First-principles data

PET-OMAD-S (machine-learned potential) run on TiMoCu (P4/nmm), neutral Ti-on-Cu antisite, 24-atom cell, from the pure elements finished: energy of formation = 0.9 eV
PBEsol run on In6GaAs5Sb2 (Cm, #8), neutral arsenic-on-indium antisite (site 5 of 6), 42-site supercell, all Δμ = 0 relative to the elemental phases finished: energy of formation = 1.6 eV
HSE06 run on MgRh2PdB (P4/mmm, #123), neutral rhodium-on-magnesium antisite, 30-site supercell, all Δμ = 0 relative to the elemental phases (remark: doubtful: it includes the strain energy of another functional's geometry) finished: energy of formation = 2.7 eV
MACE-MPA-0 (machine-learned potential) run on AcOCl (P4/nmm, #129), neutral chlorine vacancy defect, 24-site supercell, all Δμ = 0 relative to the elemental phases finished: energy of formation = 3.7 eV
optB88-vdW run on Ta2Nb6AsP7 (Pm, #6), neutral interstitial niobium, 32-site supercell, all Δμ = 0 relative to the elemental phases (remark: doubtful: it includes the strain energy of another functional's geometry) finished: energy of formation = 6.1 eV
r2SCAN+SOC run on La2PtAl3 (R-3m, #166), neutral nitrogen interstitial, 24-site supercell, all Δμ = 0 relative to the elemental phases finished: energy of formation = -0.9 eV
r2SCAN+D3(BJ)-ATM run on Na2PdO3 (C2/m, #12), neutral palladium vacancy defect, 36-site supercell, all Δμ = 0 relative to the elemental phases finished: energy of formation = 6.4 eV
optB86b-vdW run on chalcopyrite CuTlS2, neutral thallium-on-sulfur antisite, 32-site supercell, all Δμ = 0 relative to the elemental phases (remark: doubtful: it includes the strain energy of another functional's geometry) finished: energy of formation = 0.9 eV
HSE06 run on HfTiZn2 (Fm-3m, #225), neutral zinc vacancy defect, 32-site supercell, all Δμ = 0 relative to the elemental phases (remark: doubtful: it includes the strain energy of another functional's geometry) finished: energy of formation = 2.0 eV
optPBE-vdW run on Ba3Bi4O12 (Im-3, #204), neutral interstitial bismuth, 38-site supercell, all Δμ = 0 relative to the elemental phases (remark: doubtful: it includes the strain energy of another functional's geometry) finished: energy of formation = -3.2 eV
HSE06 run on SnGe (Cm), neutral Ge-on-Sn antisite (next to 3 Ge and 1 Sn), 36-atom cell, Ge-rich (remark: doubtful: it includes the strain energy of another functional's geometry) finished: energy of formation = 0.2 eV
AM05 run on Na2AgTlF6 (R3, #146), neutral thallium-on-sodium antisite (site 2 of 2), 30-site supercell, all Δμ = 0 relative to the elemental phases (remark: doubtful: it includes the strain energy of another functional's geometry) finished: energy of formation = 2.3 eV
optPBE-vdW run on Nb8CN3 (P-3m1, #164), neutral carbon-on-nitrogen antisite (site 2 of 2), 48-site supercell, all Δμ = 0 relative to the elemental phases (remark: doubtful: it includes the strain energy of another functional's geometry) finished: energy of formation = 0.8 eV
MACE-MPA-0 (machine-learned potential) run on Y2TaPd9 (P4/mmm, #123), neutral yttrium-on-palladium antisite (site 4 of 4), 24-site supercell, all Δμ = 0 relative to the elemental phases finished: energy of formation = 1.5 eV
PET-OMAD-S (machine-learned potential) run on Sr3PdGa3 (P-1, #2), neutral gallium vacancy defect (next to 1 Ga and 1 Pd), 28-site supercell, all Δμ = 0 relative to the elemental phases finished: energy of formation = 1.1 eV
SG4 run on BaCa (R-3m, #166), neutral nitrogen interstitial, calcium-rich, 32 atoms/cell (remark: doubtful: it includes the strain energy of another functional's geometry) finished: energy of formation = -1.5 eV